Calculated properties

| Compound | Symmetry | Theory | Result |
|---|---|---|---|
| Hf5O2N5 | C2/m, monoclinic | DFT (r2SCAN) | permittivity at 633 nm (ε1) 5.4; permittivity at 633 nm (ε2) 3.5 |
| Ta5Nb4Pd2 | C2/m | DFT (r2SCAN) | volume 17.5 Å³/atom |
| Zr5PdBi3 | P63/mcm, hexagonal | DFT (r2SCAN) | resistivity times mean free path along worst axis 46.6 ×10⁻¹⁶ Ω m² |
| Nb4GeC3 | P63/mmc, hexagonal | DFT (r2SCAN) | reflectance (450 nm) 54 %; reflectance (550 nm) 58 %; reflectance (633 nm) 60 %; reflectance (650 nm) 60 % |